Calculated properties

gas-phase reaction Bi(NEtMe)3 → Bi(NEtMe)2 + NEtMe; ωB97M(2)//PBE0-D3(BJ) (remark: not checked against measurements); bond dissociation enthalpy at 298 K 197.6 kJ/mol